Task: estimate the r2SCAN meta-GGA result for rhombohedral Li$_3$AgCl$_4$ (R3m) (biaxial ε$_∥$ = +1%, (0001) plane).
Answer: V/N 22.1 Å³ per atom

Q: What does AM05 give for orthorhombic NbTaW$_2$Si$_2$ (Fmm2)?
A: The V/N is 15.0 Å³ per atom.

Q: What does DFT (PBEsol) give for In2Ga4P3Bi3 (P3m1)?
A: The V/N is 27.4 Å³ per atom.

Task: estimate the HISS result for rhombohedral HgIn$_4$As$_4$Te (R3m).
Answer: V/N 29.1 Å³ per atom